Q: What does PET-OMat-S+D3(BJ) (machine-learned potential) give for W₂S₃Te (No. 10)?
A: The bulk modulus is 59 GPa.

Q: What does DFT-LDA give for a (112̄0) slab of InAl₃PAs₃ (No. 160) (6.1 Å slab)?
A: The ionization energy is 5.47 eV.

Task: estimate the DFT (PBEsol) result for Mg₂AgGaS₄ (No. 121).
Answer: onset of strong absorption (10 per μm) 3.114 eV, reflectance at 589 nm 21.20 %, refractive index at 589 nm 2.706, extinction coefficient at 589 nm 0.037, refractive index at 193 nm 2.613 and extinction coefficient at 193 nm 1.676

Task: estimate the WC result for a (110)-cut slab of YScPd₂ (thickness ≈ 7 Å, Pt substituted for the outermost Pd).
Answer: work function 3.05 eV

Task: estimate the r2SCAN meta-GGA result for a (101̄1) slab of AlB2-type yttrium diboride (15.9 Å slab).
Answer: surface energy 1.80 J/m²

Q: What does r2SCAN meta-GGA give for BaSrPt₂Al₃ (No. 8)?
A: The volume is 23.2 Å³ per atom.

Q: What does HSE06 hybrid DFT give for ScCu₂AlGa₂ (No. 66) (remark: doubtful: the cell and its end members may not have kept one structure)?
A: The energy of mixing from ScCu2Al3 and ScCu2Ga3 in the P6/mmm structure is -12.07 meV/atom.

Q: What does DFT-LDA give for a copper dopant on a niobium site in rock-salt niobium carbide (No. 225) (on 1 of 16 sublattice sites)?
A: The density of states within about 0.4 eV of the Fermi level is 0.414 states/eV per atom.

Q: What does vdW-DF give for LaGaN₂ (No. 152)?
A: The calculated band gap is 2.81 eV.

Q: What does DFT (PBEsol) give for a (100) slab of Cs₂TlVSe₄ (No. 121) (8.4 Å slab)?
A: The ionization energy is 5.30 eV.

Q: What does r2SCAN meta-GGA give for a gold dopant on a ruthenium site in marcasite-type ruthenium dinitride (on 1 of 8 sublattice sites)?
A: The substitution energy is 2.46 eV.

Q: What does DFT (PBEsol) give for SrNi₄O₈ (No. 166)?
A: The density of states within about 0.4 eV of the Fermi level is 0.645 states/eV per atom, the spin polarisation near the Fermi level is 45.56 % and the largest spin moment on one atom is 0.990 μB.

Task: estimate the PET-OMat-S (machine-learned potential) result for Fe₄Pt₅Ni₄ (No. 87).
Answer: bulk modulus 66 GPa

Task: estimate the HSE12s result for Nb₄ZnAlC₂ (No. 187).
Answer: density of states within about 0.4 eV of the Fermi level 0.367 states/eV per atom

Task: estimate the WC result for a (100) slab of Zr₂Nb (No. 129) (8.3 Å slab).
Answer: calculated band gap 0.00 eV

Q: What does WC give for a platinum dopant on a boron site in silver tetracyanoborate (AgBC₄N₄) (No. 215) (on 1 of 4 sublattice sites)?
A: The net spin moment of the cell is 1 μB and the largest spin moment on one atom is 0.134 μB.

Q: What does HSE06 hybrid DFT give for a (010) slab of MgVO₃ (No. 63) (20.3 Å slab)?
A: The mean distance to the nearest neighbour is 1.812 Å, the distance between the film's outermost nuclei is 19.75 Å and the shortest distance between two atoms is 1.576 Å.

Task: estimate the r2SCAN meta-GGA result for In substituting for Zn in ScHfRhZn (P4mm) (1 in 8).
Answer: substitution energy 0.04 eV

Q: What does rMS-RPBEl give for a (010) slab of TaWMo₂ (No. 71) (6.7 Å slab) (remark: doubtful: it includes the strain energy of another functional's geometry)?
A: The surface energy is 3.18 J/m².

Q: What does DFT (PBEsol) give for Mn₃FeIr₁₂ (No. 229)?
A: The volume is 13.4 Å³ per atom.

Task: estimate the DFT-LDA result for a sheet of ScSb5Se6Te3 (Cm) (1 layer).
Answer: calculated band gap 0.89 eV

Q: What does SevenNet-0 (machine-learned potential) give for In₂Ga₄P₅As (No. 156)?
A: The bulk modulus is 65 GPa.

Q: What does GAM give for the (11-20) surface of V2CGe (P63/mmc) (7.4 Å film)?
A: The work function is 3.98 eV.

Q: What does MGGAC give for a neutral vacancy on the zinc sublattice in Mg₄Zn₃O₇ (No. 146) (supercell of 28 atoms)?
A: The net spin moment of the cell is 1.999 μB and the largest spin moment on one atom is 0.235 μB.